* Y4SbP2Bi (P4/mmm, No. 123): r²SCAN density 5.765 g/cm³, mean distance to the nearest neighbour 2.997 Å, lattice constant a 5.993 Å, lattice constant c 6.001 Å, mean distance from Sb to its 6 nearest neighbours 2.998 Å, mean distance from P to its 6 nearest neighbours 2.998 Å
* ordered ZnGe0.5Si0.5N2 (I-4, No. 82), indium at the germanium position, 1 out of 4: HSE (remark: doubtful: it includes the strain energy of another functional's geometry) substitution energy 3.62 eV
* FeAgCs2Cl6 (Fm-3m, No. 225), neutral silver interstitial, simulation box of 40 atoms: GGA-PBEsol (remark: not the ground state; doubtful: the moment doesn't fit the electron count, so bands are partly filled on this k-mesh) net spin moment of the cell 17.5 μB, largest spin moment on one atom 3.633 μB
* ordered ZnS0.375Se0.5Te0.125 (Pm, No. 6), neutral selenium interstitial, pure-element reservoirs, 32-atom supercell: optB86b-vdW (remark: doubtful: it includes the strain energy of another functional's geometry) formation energy 2.49 eV